Simulation summary

Formula & Symmetry & Case & Method & Valence band maximum below the vacuum level [eV] \\
\hline
GeP & C2/m & sheet, 2-layer slab & optB86b-vdW & 5.06 \\
CdI2-type Se2Sn & - & sheet, 1 monolayer & vdW-DF-cx & 6.05 \\